Calculated properties

[RPBE//rev-vdW-DF2] SiF3N(CH3)2* → SiF2N(CH3)2* + F* on Si-terminated HfSi(210) (b < c < a) (remark: the barrier may be too low, as DFT didn't follow the whole path; DFT didn't follow the whole path): energy of the transition state relative to the gas-phase reactant = 0.58 eV
[r²SCAN] α-Ga2O3 (R-3c) with Ce at 6.25% of the Ga positions and a dopant density of 2.6 × 10²¹ /cm³, host at its undoped r2SCAN lattice constants, with an ordered array of neutral impurities (remark: not checked against measurements; dopant states pin the Fermi level, so the carrier count is an estimate): change from spin-orbit coupling in the Fermi level's depth in the band (undoped host with as many electrons in rigid bands) = 0.000 eV